InAuNiSn in No. 156 was studied in OFR2, where its volume equals 19.2 Å³/atom.
La2Pd4Pt3AuAg2 in No. 6 was studied in HSE06 hybrid DFT, where its volume equals 18.7 Å³/atom.